Within DFT-HSE06, BaHfTi2O7 in #74 is found to have a theoretical Eg of 4.09 eV.